First-principles data

beta-Si3N4 (P63/m), Ti on Si's site next to interstitial H, charge -2, Cs symmetry / r2SCAN / mean distance from H to 2 Si neighbours (for the defect's H, 84-site cell, one k-point) 1.745 Å / net spin moment 1 μB